DFT results

Task: estimate the DFT (PBE) result for the hafnium titanium niobium nitride Hf₂TiNbN₄ [Cmmm, #65] (-0.5% (001) biaxial strain).
Answer: electronic density of states near the Fermi level (within about 0.2 eV) 0.405 states/eV per atom

Q: What does DFT (PBE) give for PbZrNBi [P3m1, #156]?
A: The electronic density of states near the Fermi level (within about 0.2 eV) is 0.413 states/eV per atom and the average v_F is 8.273 10⁵ m/s.

Task: estimate the PBE+D3 result for CdHgAsCl [P3m1, #156] (external pressure of 1 GPa).
Answer: electronic density of states near the Fermi level (within about 0.2 eV) 0.162 states/eV per atom

Task: estimate the DFT (PBEsol) result for the Na-Mg-Sc compound NaMg₄Sc [F4̄3m, #216] (+1.2% strain applied along the [111] axis).
Answer: electronic density of states near the Fermi level (within about 0.2 eV) 0.874 states/eV per atom, E(ε) − E(0) 0.770 meV atom⁻¹ and σ (uniaxial, tension positive) 0.843 GPa

Task: estimate the DFT (PBEsol) result for Ti₂SiGe [Pmmm, #47] (+1.6% strain applied along the [100] axis).
Answer: electronic density of states near the Fermi level (within about 0.2 eV) 0.576 states/eV per atom, E(ε) − E(0) 1.136 meV atom⁻¹ and σ (uniaxial, tension positive) 1.640 GPa

Q: What does DFT (PBEsol) give for Pt3PdGeSi3 [Pm] (+4.5% biaxial strain in the (100) plane)?
A: The electronic density of states near the Fermi level (within about 0.2 eV) is 0.350 states/eV per atom, the E(ε) − E(0) is 46.96 meV atom⁻¹ and the average in-plane stress (tensile positive) is 10.11 GPa.

Task: estimate the PBE+D3(BJ) result for AuBiAsBr [R3m, #160].
Answer: electronic density of states near the Fermi level (within about 0.2 eV) 0.140 states/eV per atom

Q: What does optB86b-vdW give for the ruthenium cobalt silicide RuCoSi₄ [R3̄m, #166]?
A: The electronic density of states near the Fermi level (within about 0.2 eV) is 0.323 states/eV per atom.

Task: estimate the optB88-vdW result for L10 PdZn [P4/mmm, #123].
Answer: electronic density of states near the Fermi level (within about 0.2 eV) 0.206 states/eV per atom, average v_F 10.78 10⁵ m/s, ħω_p (directional average) 7.390 eV, Drude ħω_p (ab-plane component) 6.369 eV, intraband plasma frequency ω_p (E ∥ c) 9.095 eV and ρ × λ (directional average) 10.95 10⁻¹⁶ Ω m²

Q: What does DFT (LDA) give for AuCu3-type YTl₃ (remark: doubtful)?
A: The electronic density of states near the Fermi level (within about 0.2 eV) is 0.438 states/eV per atom.

Task: estimate the DFT (PBE) result for L12 Pt₃Zn [Pm3̄m, #221] (+3% strain applied along the [001] axis).
Answer: electronic density of states near the Fermi level (within about 0.2 eV) 0.900 states/eV per atom, E(ε) − E(0) 5.490 meV atom⁻¹ and σ (uniaxial, tension positive) 4.095 GPa

Q: What does DFT (PBE) give for the cobalt nickel silicide Co₃NiSi₄ [R3, #146] (lattice parameters set to Co₃PtSi₄ values)?
A: The electronic density of states near the Fermi level (within about 0.2 eV) is 0.421 states/eV per atom.

Task: estimate the WC result for the lead tin phosphide PbSnP₂ [P6̄m2, #187] (remark: doubtful).
Answer: electronic density of states near the Fermi level (within about 0.2 eV) 0.198 states/eV per atom

Q: What does r²SCAN+rVV10 give for the potassium titanium tungsten oxide K₂TiWO₆ [P4/mmm, #123]?
A: The electronic density of states near the Fermi level (within about 0.2 eV) is 0.078 states/eV per atom.

Task: estimate the DFT (r2SCAN) result for GaB₃N₂P₂ [P3m1, #156].
Answer: electronic density of states near the Fermi level (within about 0.2 eV) 0.204 states/eV per atom

Task: estimate the DFT (LDA) result for VGe₂Sb [R3m, #160] (+3.6% (0001) biaxial strain).
Answer: electronic density of states near the Fermi level (within about 0.2 eV) 0.801 states/eV per atom, average v_F 2.332 10⁵ m/s, E(ε) − E(0) 19.26 meV atom⁻¹ and average in-plane stress (tensile positive) 4.167 GPa

Task: estimate the DFT (PBE) result for Ir₂GeSi [P2₁, #4] (+1.5% biaxial strain in (001), no Poisson relaxation) (remark: doubtful).
Answer: electronic density of states near the Fermi level (within about 0.2 eV) 0.134 states/eV per atom

Task: estimate the DFT (r2SCAN) result for Pb₄C₃Ge [P3m1, #156].
Answer: electronic density of states near the Fermi level (within about 0.2 eV) 0.277 states/eV per atom

Task: estimate the DFT (r2SCAN) result for the titanium molybdenum nitride TiMoN₂ [P6̄m2, #187] (+2% (0001) biaxial strain).
Answer: electronic density of states near the Fermi level (within about 0.2 eV) 0.332 states/eV per atom and average v_F 2.043 10⁵ m/s

Q: What does r²SCAN+rVV10 give for VPtTe4 [P2/m]?
A: The electronic density of states near the Fermi level (within about 0.2 eV) is 0.425 states/eV per atom, the spin polarization P close to the Fermi level is 24.59 % and the largest single-site spin moment (m_max) is 1.870 μB.

Q: What does DFT (PBEsol) give for the Co-Au-Sn compound CoAuSn₈ [C222, #21]?
A: The electronic density of states near the Fermi level (within about 0.2 eV) is 0.385 states/eV per atom.

Q: What does revPBE give for the La-Zn-Sn compound LaZnSn [Ima2, #46] (+1.6% strain applied along the [010] axis)?
A: The electronic density of states near the Fermi level (within about 0.2 eV) is 0.545 states/eV per atom.

Task: estimate the LAK result for the hafnium molybdenum carbide Hf₅MoC₄ [P3̄m1, #164].
Answer: electronic density of states near the Fermi level (within about 0.2 eV) 0.341 states/eV per atom

Task: estimate the DFT (PBE) result for the barium titanium niobium oxide Ba₂TiNbO₆ [P4/mmm, #123].
Answer: electronic density of states near the Fermi level (within about 0.2 eV) 0.215 states/eV per atom